Calculated properties

Formula	Space group	System	Functional	Remark	Formation enthalpy [eV]
tetragonal HfPd5Al	P4/mmm, #123	neutral antisite aluminum on the palladium sublattice (11-fold site), 56-atom supercell, elemental reference states	PBEsol	-	0.2
orthorhombic TaNbW14	Cmmm, #65	neutral tungsten vacancy (site 3 of 6), 32-atom supercell, elemental reference states	PBEsol	-	3.8
rhombohedral Zr4C3P	R-3m, #166	neutral zirconium vacancy (3-fold site), 32-atom supercell, elemental reference states	PET-OMat-S (machine-learned potential)	-	6.0
tetragonal Rh4Cu5	I4/mmm, #139	neutral copper vacancy (next to 4 Cu and 8 Rh), rhodium-rich, 27 atoms/cell	PBEsol	-	1.6
BiTeO4	Cc	neutral O vacancy (site 8 of 8), 24-atom cell, from the pure elements	LAK	doubtful: it includes the strain energy of another functional's geometry	2.2
MgIr3	I4/mmm	neutral Mg vacancy, 32-atom cell, Ir-rich	PET-OMat-S (machine-learned potential)	-	1.8
triclinic MoTlOI4	P1, #1	neutral iodine vacancy (site 2 of 2), 28-atom supercell, elemental reference states	r2SCAN+rVV10	not the ground state	1.9
CrPt6Ni	P4/mmm	neutral Pt vacancy (next to 4 Ni and 8 Pt), 32-atom cell, from the pure elements	PBEsol	doubtful	1.8
monoclinic Hf2Mo4CN5	C2, #5	neutral antisite molybdenum on the hafnium sublattice, 36-atom supercell, elemental reference states	r2SCAN+SOC	doubtful: it includes the strain energy of another functional's geometry	1.7
cubic CrIrAl2	Fm-3m, #225	neutral antisite chromium on the iridium sublattice, 32-atom supercell, elemental reference states	TM	doubtful: it includes the strain energy of another functional's geometry	1.8
MgTaIr2	P4/mmm	neutral Ta-on-Mg antisite, 32-atom cell, from the pure elements	r2SCAN	-	-0.2
triclinic Cd5Hg3Se6Te2	P1, #1	neutral native mercury interstitial, 32-atom supercell, elemental reference states	r2SCAN+SOC	doubtful: it includes the strain energy of another functional's geometry	1.8
rhombohedral In8P3Sb5	R3m, #160	neutral indium vacancy (site 8 of 8), 48-atom supercell, elemental reference states	mBEEF	doubtful: it includes the strain energy of another functional's geometry	3.0
tetragonal Sr2RhPt3Si4	P-4m2, #115	neutral native platinum interstitial, 30-atom supercell, elemental reference states	PET-OMat-S (machine-learned potential)	-	1.5
rhombohedral Mn3Cu3Se8	R-3m, #166	neutral copper vacancy (6-fold site), 28-atom supercell, elemental reference states	PBEsol	-	1.0
RhCu2Zn5	C2/m	neutral Rh-on-Zn antisite (next to 4 Cu, 2 Rh and 6 Zn), 32-atom cell, from the pure elements	r2SCAN	doubtful	0.0